Compound  Symmetry  System  Functional  Result
trigonal Ge3Si  P3  neutral silicon vacancy (VSi) (site 1 of 3), 72-site supercell  HSE06  calculated maximum bandgap in the neighbourhood of the Fermi energy 0.281 eV
Cs2GeP2  Ibam  -  LDA  calculated maximum bandgap in the neighbourhood of the Fermi energy 0.982 eV; calculated highest occupied to lowest unoccupied eigenvalue gap 0.982 eV